Compound, Space group, System, Functional, Remark, Si-N bond length (most elongated bond) under a biaxial strain of 18% [Å], Si-N bond length (most elongated bond) under a biaxial strain of 20% [Å], Si-N bond length (most elongated bond) under a biaxial strain of 20.5% [Å]
Si3N4, "P63/m, hexagonal", "β-Si3N4 prototype, balanced biaxial tensile strain in (11-20), Poisson relaxation allowed along the normal", DFT (r2SCAN), past the first instability in r2SCAN, 2.039, 2.081, 2.091